{"formula": "gallium bismuth telluride GaBiTe₂", "sg": "R3̄m, rhombohedral", "case": "(101̄0) surface plane, thickness t = 5.1 Å", "xc": "GGA-PBEsol", "E_vac − E_CBM [eV]": 4.14}
{"formula": "SnGeBi₂Se₅", "sg": "Cm, monoclinic", "case": "(010) surface plane, thickness t = 11.6 Å", "xc": "SCAN+rVV10", "E_vac − E_CBM [eV]": 3.81}
{"formula": "Sn₃S₃Se₂Te", "sg": "Cm, monoclinic", "case": "ultrathin sheet, 2 layers thick", "xc": "r²SCAN+rVV10", "remark": "doubtful: the smearing may have much effect on the result", "E_vac − E_CBM [eV]": 5.75}
{"formula": "WMo2S6", "sg": "Cm", "case": "sheet, 2 layers", "xc": "r²SCAN+D3(BJ)", "remark": "doubtful", "E_vac − E_CBM [eV]": 4.42}
{"formula": "ZrSnS4", "sg": "C2/m", "case": "sheet, 2 layers", "xc": "rev-vdW-DF2", "E_vac − E_CBM [eV]": 5.55}
{"formula": "zinc bismuth fluoride ZnBi₂F₈", "sg": "C2/m, monoclinic", "case": "(010) surface plane, thickness t = 11.0 Å", "xc": "HISS", "remark": "doubtful: the cell may not be fully relaxed", "E_vac − E_CBM [eV]": 2.68}
{"formula": "indium bismuth telluride In₂BiTe", "sg": "Cmcm, orthorhombic", "case": "(001) surface plane, thickness t = 12.3 Å", "xc": "r²SCAN+D4", "E_vac − E_CBM [eV]": 4.08}
{"formula": "DyVO4", "sg": "I41/a", "case": "(001) surface, 5.6 Å film", "xc": "SCAN+rVV10", "E_vac − E_CBM [eV]": 5.54}
{"formula": "PtSrTeO₆", "sg": "P312, trigonal", "case": "(112̄0) surface plane, thickness t = 10.5 Å", "xc": "LDA", "E_vac − E_CBM [eV]": 5.48}
{"formula": "yttrium lead telluride Y₂PbTe₄", "sg": "C2/m, monoclinic", "case": "(001) surface plane, thickness t = 20.4 Å", "xc": "r²SCAN", "E_vac − E_CBM [eV]": 4.95}
{"formula": "calcium titanium nitride CaTiN₂", "sg": "Pmmn, orthorhombic", "case": "(100) surface plane, thickness t = 9.0 Å", "xc": "HISS", "E_vac − E_CBM [eV]": 1.44}
{"formula": "cadmium mercury oxide Cd₂HgO₃", "sg": "Imm2, orthorhombic", "case": "(010) surface plane, thickness t = 5.4 Å", "xc": "HLE17", "E_vac − E_CBM [eV]": 5.65}
{"formula": "Li6AsSb", "sg": "P-6m2", "case": "(11-20) surface, 4.5 Å film", "xc": "HSE", "E_vac − E_CBM [eV]": 2.21}
{"formula": "lanthanum yttrium sulfide LaYS₃", "sg": "P2₁/m, monoclinic", "case": "(100) surface plane, thickness t = 15.6 Å", "xc": "HSE", "E_vac − E_CBM [eV]": 4.17}
{"formula": "calcium gold nitride Ca₂AuN", "sg": "Cmcm, orthorhombic", "case": "(110) surface plane, thickness t = 10.3 Å", "xc": "r²SCAN", "E_vac − E_CBM [eV]": 2.38}
{"formula": "Sr₂P₂O₇", "sg": "C2/m, monoclinic", "case": "(110) surface plane, thickness t = 17.0 Å", "xc": "r²SCAN", "E_vac − E_CBM [eV]": 0.70}